First-principles data

## Hg3BeS4 (space group I-42m)
DFT (r2SCAN) results
Frohlich coupling (hole): 1.4
Frohlich coupling (electron): 0.65

## CuInTeS (space group Cc, monoclinic)
DFT (r2SCAN) results
Frohlich coupling (hole): 0.47
Frohlich coupling (electron): 0.14

## Ga7BN8 (space group Cm, monoclinic)
DFT (r2SCAN) results
Frohlich coupling (hole): 1.3
Frohlich coupling (electron): 0.51

## monoclinic gallia
DFT (r2SCAN) results
Frohlich coupling (hole): 4.7
Frohlich coupling (electron): 1.2

## Ga4GeSb2Se (space group I-42m, tetragonal)
DFT (r2SCAN) results
Frohlich coupling (hole): 0.14
Frohlich coupling (electron): 0.047

## chalcopyrite-type zinc silicon diphosphide
DFT (r2SCAN) results
Frohlich coupling (hole): 0.17
Frohlich coupling (electron): 0.17

## Y2SiO5 (yttrium monosilicate) (space group P21/c, monoclinic)
DFT (r2SCAN) results
Frohlich coupling (hole): 6.6
Frohlich coupling (electron): 3.5

## ZnSiAsP (space group I212121, orthorhombic)
DFT (r2SCAN) results
Frohlich coupling (hole): 0.16
Frohlich coupling (electron): 0.16

## PbTi2O6 (space group C2/m, monoclinic)
DFT (r2SCAN) results
Frohlich coupling (hole): 2.8
Frohlich coupling (electron): 1.4

## BaSr3Ti4O12 (space group I4mm, tetragonal)
DFT (r2SCAN) results
Frohlich coupling (hole): 3.1
Frohlich coupling (electron): 2.1

## LiTa3O8 (space group C2/c, monoclinic)
DFT (r2SCAN) results
Frohlich coupling (hole): 3.6
Frohlich coupling (electron): 2.7

## Ca2SeS (space group R-3m, rhombohedral)
DFT (r2SCAN) results
Frohlich coupling (hole): 1.8
Frohlich coupling (electron): 1.5